Calculated properties

At the r²SCAN level, Sc2ZrFe (Cmcm) shows an electric field gradient (EFG) Vzz at scandium nuclei of -0.92 ×10²¹ V/m², an EFG asymmetry parameter η at the Sc site of 0.91, an unsigned quadrupole coupling constant (QCC) of Sc of 4.87 MHz, a highest-frequency Sc NQR line of 0.952 MHz, an electric field gradient (EFG) Vzz at zirconium nuclei of -5.08 ×10²¹ V/m² and an EFG asymmetry parameter η at the Zr site of 0.80.
According to r2SCAN+rVV10, La8As3PS4 (R-3m) has an electric field gradient (EFG) Vzz at arsenic nuclei of 1.21 ×10²¹ V/m², an EFG asymmetry parameter η at the As site of 0.03, an unsigned quadrupole coupling constant (QCC) of As of 9.13 MHz, a highest-frequency As NQR line of 4.57 MHz, an electric field gradient (EFG) Vzz at phosphorus nuclei of 0.50 ×10²¹ V/m² and an EFG asymmetry parameter η at the P site of 0.00.